First-principles data

According to DFT-r2SCAN, a CoSi2/GaN(000-1) Schottky junction has an interface energy of 1.85 J/m².
According to r²SCAN+rVV10, P42/nmc ZrO2(001) on I41/a HfGeO4(001) has a work of separation of 2.92 J/m², a shortest distance across of 2.14 Å and an interface dipole of 0.33 eV.
According to r²SCAN+rVV10 with HSE06 band edges, perovskite CaSnO3(001) on a rhombohedral BaTiO3(11-20) substrate has a valence offset (film less substrate) of -0.13 eV and a conduction offset (film less substrate) of 0.41 eV.
At the r²SCAN+rVV10 level, the MoC(11-20)/MgSiN2(100) interface (remark: this method failed a lab check: work of separation) shows a work of separation of 3.18 J/m².
At the a dielectric-dependent hybrid + SOC level, the interface of SrTi0.5Sn0.5O3 with KNb0.25Ta0.75O3, (001) orientation, at the in-plane lattice constant of SrTi0.5Sn0.5O3 (remark: this method failed a lab check: barrier for electrons) shows an electron barrier from the first layer into the second of -1.515 eV.
According to r²SCAN+rVV10, the NbTe4(111)/YIr2(111) interface has a work of separation of 2.46 J/m², a shortest distance across of 2.52 Å and a contact potential of 0.58 eV.
According to r²SCAN+rVV10, Ag(001) bonded to HfO2(−111) (baddeleyite structure) (remark: this method failed a lab check: a work of adhesion's change between two substrates) has a work of separation of 0.79 J/m², a work of adhesion (at most twice the metal's surface energy) of 0.79 J/m² and a contact angle of 113 degrees.
According to DFT-r2SCAN, an IrO2/InP(110) Schottky junction has an interface energy of -3.24 J/m².